Simulation summary

| Compound | System | Functional | Remark | Result |
|---|---|---|---|---|
| acid ionization [Sn(H₂PO₄)(OH)₃(H₂O)₂](aq) ⇌ H⁺(aq) + [Sn(HPO₄)(OH)₃(H₂O)₂]⁻(aq) | ligand, in any protonation state: phosphate | ωB97M-V/SMD//B3LYP-D4 with 12 explicit outer waters plus a DLPNO-CCSD(T) correction found without them | the same calculation in ωB97M-V/SMD missed its lab check; the method's mean absolute error on like measurements is 1.9 log units | pK_a at 25 °C 3.8 |
| acid dissociation [Ta(C₆H₄O₂)₂(OH)(H₂O)₂] ⇌ [Ta(C₆H₄O₂)₂(OH)₂]⁻ + H₂O + H⁺ in aqueous solution | ligand, in any protonation state: catecholate | ωB97M-V/SMD//B3LYP-D4 with 12 explicit outer waters | this method missed its lab check; the method's mean absolute error on like measurements is 1.6 log units | pK_a at 25 °C 1.8; standard Gibbs free energy change for the reaction at 25 °C 10.4 kJ/mol |
| reaction [B(H₃SiO₄)(OH)₂] + H₂O ⇌ [B(H₃SiO₄)(OH)₃]⁻ + H⁺ in aqueous solution | ligand, in any protonation state: silicate | PBE0-D3(BJ)/SMD//B3LYP-D4 with 12 explicit outer waters | the same calculation in ωB97M-V/SMD missed its lab check; the method's mean absolute error on like measurements is 2.2 log units | pK_a at 25 °C 6.7 |
| solution-phase equilibrium [Ta(C₂H₃O₂)(OH)₅]⁻ ⇄ [TaO(C₂H₃O₂)(OH)₄]²⁻ + H⁺ (solvent: water) | ligand, in any protonation state: acetate | ωB97M-V/SMD//B3LYP-D4 with 12 explicit outer waters plus a DLPNO-CCSD(T) correction found without them | the same calculation in ωB97M-V/SMD missed its lab check; the method's mean absolute error on like measurements is 1.9 log units | pK_a at 25 °C 6.0 |